DFT results

According to r2SCAN meta-GGA, lithium at an interstitial site in Ni7Si3 (nickel silicide) (#12) has a single-Li insertion potential of -2.06 V, a volume change on inserting one Li atom of 13.9 Å3 and a change in total magnetic moment of the cell on adding one Li atom of 0.00 Bohr magnetons.